First-principles data

Ca2HgZnS4 (I-42m) by HSE -> theoretical Eg^dir 2.67 eV, theoretical SOC-corrected band gap 2.53 eV, D_calc 3.69 g/cc, formation energy with respect to competing phases 187 meV per atom
Sc4As3S (Cmmm) by r²SCAN -> volume 19.8 Å³/atom
Ca2Sn3O8 (C2/m) by HSE -> theoretical Eg^dir 4.65 eV, theoretical SOC-corrected band gap 4.37 eV, D_calc 5.21 g/cc, formation energy with respect to competing phases -3 meV per atom
Ca2TiSnSi2O10 (P-1) by r²SCAN -> r2SCAN phonon thermal conductivity in the a direction at 300 K from Boltzmann transport theory 2.97 W/m-K, component of the lattice thermal conductivity tensor along b at 300 K (DFT-r2SCAN, BTE) 3.01 W/m-K, c-axis lattice thermal conductivity at 300 K from the Boltzmann transport equation with r2SCAN 2.19 W/m-K, Λ50 at 300 K (phonon BTE, r2SCAN) 7.0 nm, isotopically pure average lattice thermal conductivity at 300 K (r2SCAN, BTE) 2.85 W/m-K, four-phonon contribution to the total scattering rate of heat-carrying phonons at 300 K (BTE, r2SCAN) 17.0 %
CaNi3 (R-3m) by r²SCAN+rVV10 -> D_calc 6.41 g/cc, formation energy with respect to competing phases -4 meV per atom, cohesive energy 4.34 eV atom⁻¹, electronic density of states at the Fermi level N(EF) 0.67 per eV per atom
double perovskite La2MgGeO6 by r²SCAN -> largest principal value of the lattice thermal conductivity tensor at 300 K calculated with the r²SCAN functional 3.90 W/m-K
Ni4Be3Si (R-3m) by r²SCAN -> compression modulus 205 GPa
orthorhombic AgInS2, temperature: 600, bands: hse06, carriers: electrons, doping: 19 by AMSET without the carriers' screening of phonons (r²SCAN's bands fitted to HSE06's, with spin-orbit coupling) -> μe (AMSET, 600 K) 107 cm²/Vs, AMSET-calculated n-type mobility at 600 K along the axis with the second-highest mobility 103 cm²/Vs, Fröhlich scattering fraction for electrons in the impurity-free crystal at 600 K 93 %, polar optical phonon scattering rate of electrons in the pure crystal at 600 K 80.6 per ps, μe (n = 10¹⁹ cm⁻³, 600 K, AMSET) 80 cm²/Vs, electrical conductivity at an electron concentration of 10¹⁹ cm⁻³ and 600 K (AMSET) 128 S/cm
Ba3Ru2O9 (R-3m), wavelength: 633, thickness: 10 by r²SCAN -> mean interband contribution to Im ε between 800 and 2500 nm 5.0
Ge4TeSe3 (R3m) by G0W0 with spin-orbit coupling -> theoretical E_gap 0.31 eV
CdBeSe2 (Pna21) by r²SCAN -> maximum directional lattice thermal conductivity at 300 K from the Boltzmann transport equation with r2SCAN 7.06 W/m-K
KPtAg (Imma) by r²SCAN -> E_form -0.16 eV atom⁻¹